HSE run on monoclinic Pt8GaCu7 (C2/m), closely spaced dopants (remark: doubtful: it includes the strain energy of another functional's geometry) finished: energy change ΔE on forming the pair from isolated defects = 0.006 eV
r²SCAN run on monoclinic Si10C9Br (Cm), far configuration (remark: doubtful: the reference from which the result counts may be unsound) finished: energy change ΔE on forming the pair from isolated defects = -0.321 eV
mBEEF run on orthorhombic Sc10TaGe5 (Amm2), far configuration (remark: doubtful: it includes the strain energy of another functional's geometry) finished: energy change ΔE on forming the pair from isolated defects = 0.271 eV
r²SCAN run on rhombohedral Yb9Si13Ge2 (R3), far configuration finished: energy change ΔE on forming the pair from isolated defects = -0.011 eV
MS2 run on orthorhombic Ta4Cr7Mo (Cmm2), closely spaced dopants (remark: doubtful: it includes the strain energy of another functional's geometry) finished: energy change ΔE on forming the pair from isolated defects = -0.028 eV
r²SCAN run on monoclinic Ti4Ta4C7N (C2/m), closely spaced dopants (remark: doubtful) finished: energy change ΔE on forming the pair from isolated defects = 0.128 eV
r2SCAN+rVV10 run on Mn4InCo7Si4 (Immm), close pair (remark: doubtful) finished: energy change ΔE on forming the pair from isolated defects = -0.836 eV
HSE run on monoclinic Pt6NbAl8 (Cm), pair arrangement: intermediate (remark: doubtful: it includes the strain energy of another functional's geometry) finished: energy change ΔE on forming the pair from isolated defects = -0.832 eV